We ran HSE06 on Cs3Au2I (Immm, No. 71) (ε_[001] = -1%, uniaxial) and found that its calculated VBM–CBM gap is 3.3 eV.
We ran PET-MAD-S 1.6 (machine-learned potential) on In2Ga2NSb3 (P3m1, No. 156) (+2.4% shear deformation between [11-20] and [0001]) (remark: without LO-TO splitting) and found that its highest optical phonon frequency at Γ is 521 cm⁻¹.